Simulation summary

clean Ru(0001), reaction [C4H9S]* + CoCp2 → C5H5* + [C4H9S]Co(C5H5) (CoCp2 = bis(cyclopentadienyl)cobalt) at a full inhibitor layer of butanethiol (bound by BuSH → C4H9S* + ½ H2; 5.7 per nm²), less one molecule per cell,, 1.57 nm² surface unit cell, gas-phase pressure of 10 Pa by transition-state theory on optB88-vdW//r²SCAN+rVV10 (remark: not checked against measurements; from a constrained structure, not a true saddle; the true top may be higher; with estimated vibrations) → base-10 logarithm of the unimolecular rate constant from the adsorbed state in s⁻¹ at 250 °C -7.4
aminated monoclinic HfO2(001), with 3.8 bridging NH2 and 3.8 bridging OH per nm², reaction O-H* + SiMe3(NMe2) → O-SiMe3* + HNMe2 (SiMe3(NMe2) = (dimethylamino)trimethylsilane), 1.06 nm² cell, gas at 10 Pa by transition-state theory on r²SCAN+rVV10 (remark: this method missed its lab check on sticking probabilities; an approximate top, which may be no true saddle; the slab has a lower form; with estimated vibrations) → log₁₀ of the net reaction rate per surface site (s⁻¹) at 150 °C, side reactions ignored -19.0, log₁₀ of the net reaction rate per surface site (s⁻¹) at 250 °C, side reactions ignored -16.0, log₁₀ of the net reaction rate per surface site (s⁻¹) at 350 °C, side reactions ignored -14.0, log₁₀ of the net reaction rate per surface site (s⁻¹) at 450 °C, side reactions ignored -12.5
Si(100)-(2×1) surface with one OH and one H per dimer and all OH groups aligned on one side of the row, reaction O-H* + MoCl5 → O-MoCl4* + HCl at a full inhibitor layer of (dimethylamino)trimethylsilane (bound by SiMe3(NMe2) + H* → SiC3H9* + C2H7N; 3.4 per nm²), less one molecule per cell,, 1.18 nm² surface unit cell, gas-phase pressure of 10 Pa by transition-state theory on rev-vdW-DF2//r²SCAN+rVV10 (remark: not checked against measurements; an electron may have moved between the precursor and the surface; its electronic state is in doubt; with estimated vibrations) → Arrhenius activation energy of the reaction from the adsorbed state at 400 °C 1.30 eV, base-10 logarithm of the unimolecular rate constant from the adsorbed state in s⁻¹ at 400 °C 1.4
hydroxylated m-ZrO2(-111) surface (4.5 bridging OH/nm²), reaction O-[C3H9Si]* + MoO2Cl2 → O-MoO2Cl* + [C3H9Si]Cl at a full inhibitor layer of (dimethylamino)trimethylsilane (bound by SiMe3(NMe2) + H* → SiC3H9* + C2H7N; 3.0 per nm²), 1.33 nm² surface unit cell, gas-phase pressure of 10 Pa by transition-state theory on r²SCAN+rVV10 (remark: not checked against measurements; from a constrained structure, not a true saddle; the top may be a constrained point on the way into the layer; with estimated vibrations) → log₁₀ of the net reaction rate per surface site (s⁻¹) at 250 °C, side reactions ignored -8.7, log₁₀ of the net reaction rate per surface site (s⁻¹) at 400 °C, side reactions ignored -7.2, log₁₀ of the net reaction rate per surface site (s⁻¹) at 550 °C, side reactions ignored -6.3
amorphous SiO2 surface with an OH density of 4.1 nm⁻², reaction Co(CO)3(NO) → Co(CO)2(NO)* + CO, supercell area of 1.45 nm² by r²SCAN+rVV10 (remark: one patch of a glass that a learned potential made; the slab has a lower form) → transition-state Bader charge of the reacting O atom -1.47 e, transition-state Bader charge of the reacting Co atom 0.83 e, transition-state Bader charge of the reacting C atom 1.18 e
uncovered Mo(110) compared with an OH/H2O (3:1)-terminated GaN(0001) surface, one group per top Ga atom, initial uptake of MoCl5 with no inhibitor, precursor pressure of 10 Pa by transition-state theory on r²SCAN+rVV10 (no better than guessing on published processes) (remark: this method missed its lab check on sticking probabilities; first steps on ideal surfaces, not a film's selectivity; the slab has a lower form; this approach missed its lab check on selectivity; uptake on GaN is rough; uptake on Mo(110) may be too high) → log10[uptake rate on Mo(110) / uptake rate on GaN] at 250 °C 0.2, log10[uptake rate on Mo(110) / uptake rate on GaN] at 400 °C 1.5, log10[uptake rate on Mo(110) / uptake rate on GaN] at 550 °C 2.5
bare Ta(110), reaction Ru(EtCp)2 → C14H17Ru* + H* (by C-H scission; Ru(EtCp)2 = bis(ethylcyclopentadienyl)ruthenium), 1.23 nm² cell by r²SCAN+rVV10 → C–H separation at the saddle point for the bond that breaks 1.50 Å, lower bound on the magnitude of the imaginary vibrational frequency at the transition state 1101 1/cm
clean W(110), reaction SiH3(NSi2H6) → SiH2(NSi2H6)* + H* at a full inhibitor layer of butanethiol (bound by BuSH → C4H9S* + ½ H2; 6.1 per nm²), less one molecule per cell,, supercell area of 1.48 nm² by optB88-vdW//r²SCAN+rVV10 (remark: not checked against measurements; other bonds change too; the reference layer relaxed to a lower form; the top may be a constrained point on the way into the layer) → transition-state level, with the zero of energy at the separated reactants -0.29 eV, increase in TS energy caused by the inhibitor, relative to the uninhibited surface, each at its best site 5.08 eV